First-principles data

a-In-Zn-O (cation ratio In:Zn = 1:1), O atom (bonded to 3 In and 1 Zn; 3.18 Å from the defect) at an O vacancy holding one H (charge +1; as H on metal; the missing O was bonded to 3 In and 1 Zn; nearest metals Zn at 1.9 Å, In at 2.2 Å, In at 2.6 Å, In at 2.7 Å and Zn at 2.7 Å)
functional: DFT (r2SCAN)
remark: such values missed their lab check; a learned potential made the glass; the sign means little, as η is near 1
nuclear quadrupole coupling constant C_Q of ¹⁷O: -1.95 MHz
EFG asymmetry parameter η: 0.99

amorphous InGaZnO4 of low density (4.75 g/cm³), O atom (bonded to 2 In and 2 Zn at 2.01 to 2.57 Å), defect-free, quenched sample 7
functional: HSE06 on r2SCAN geometries
remark: such values missed their lab check; a learned potential made the glass
nuclear quadrupole coupling constant C_Q of ¹⁷O: -3.27 MHz